InGaZnO₄ quenched into the amorphous state at 270 K ps⁻¹, Zn atom (neighbours O at 1.90, 2.01 and 2.06 Å; nearest metal Ga at 2.78 Å; 1.9 Å from the defect) at an O vacancy (charge +1; the missing O was bonded to 1 In and 3 Zn; nearest metals In at 1.6 Å, Zn at 1.9 Å, Zn at 2.3 Å, Zn at 2.4 Å and Ga at 3.6 Å) by LAK on r2SCAN geometries (remark: a learned potential made the glass; this form is never the stable one in HSE06) → net s spin on the atom (in its PAW sphere) 0.031 electrons, net p spin on the atom (in its PAW sphere) 0.034 electrons, net d spin on the atom (in its PAW sphere) 0.007 electrons